First-principles data

Task: estimate the DFT-r2SCAN result for BaCa2Zn6 (space group P6/mmm, hexagonal).
Answer: optical absorption per unit volume of a small spherical particle in water between 400 and 700 nm 42 μm²/μm³ and optical absorption per unit volume of a small spherical particle in water between 700 and 1350 nm 3.9 μm²/μm³

Q: What does DFT-r2SCAN give for Ba3Au2Al7 (space group R-3m, rhombohedral)?
A: The optical absorption per unit volume of a small spherical particle in water between 400 and 700 nm is 16 μm²/μm³ and the optical absorption per unit volume of a small spherical particle in water between 700 and 1350 nm is 5.0 μm²/μm³.

Task: estimate the DFT-r2SCAN result for LaRh2GeP (space group P4/nmm, tetragonal).
Answer: optical absorption per unit volume of a small spherical particle in water between 400 and 700 nm 18 μm²/μm³ and optical absorption per unit volume of a small spherical particle in water between 700 and 1350 nm 6.4 μm²/μm³

Q: What does DFT-r2SCAN give for CuAu4Sn (space group Pmmm, orthorhombic)?
A: The optical absorption per unit volume of a small spherical particle in water between 400 and 700 nm is 18 μm²/μm³ and the optical absorption per unit volume of a small spherical particle in water between 700 and 1350 nm is 2.5 μm²/μm³.

Task: estimate the DFT-r2SCAN result for Zr2Fe3Cu (space group P6_3/mmc, hexagonal).
Answer: optical absorption per unit volume of a small spherical particle in water between 400 and 700 nm 12 μm²/μm³ and optical absorption per unit volume of a small spherical particle in water between 700 and 1350 nm 3.4 μm²/μm³

Q: What does DFT-r2SCAN give for Nb2GaC (space group R-3m, rhombohedral)?
A: The optical absorption per unit volume of a small spherical particle in water between 400 and 700 nm is 12 μm²/μm³ and the optical absorption per unit volume of a small spherical particle in water between 700 and 1350 nm is 6.5 μm²/μm³.

Task: estimate the DFT-r2SCAN result for La3Cu2Ga (space group Cmmm, orthorhombic).
Answer: optical absorption per unit volume of a small spherical particle in water between 400 and 700 nm 20 μm²/μm³ and optical absorption per unit volume of a small spherical particle in water between 700 and 1350 nm 5.6 μm²/μm³

Q: What does DFT-r2SCAN give for Y5PdCu4 (space group P4/mmm, tetragonal)?
A: The optical absorption per unit volume of a small spherical particle in water between 400 and 700 nm is 31 μm²/μm³ and the optical absorption per unit volume of a small spherical particle in water between 700 and 1350 nm is 6.0 μm²/μm³.